Computed values

## SnPtS4 (P3m1), +1.6% biaxial strain in the (0001) plane, other dimensions held
PBE+D3(BJ) results
remark: without LO-TO splitting
top optical phonon: 340 cm-1

## Pt3Zn3Sn2 (P-6m2), +3% (0001) biaxial strain, out-of-plane dimension fixed
PBEsol results
energy relative to the unstrained cell: 21.15 meV/atom
mean in-plane stress, positive in tension: 6.232 GPa

## L12 PdCu3, +2% (001) biaxial strain, out-of-plane dimension fixed
MEAM (force field) results
remark: without LO-TO splitting
top optical phonon: 191 cm-1

## tetragonal lead titanium oxide, biaxially strained by +0.8% in the (001) plane
HSE03 results
calculated band gap: 2.6 eV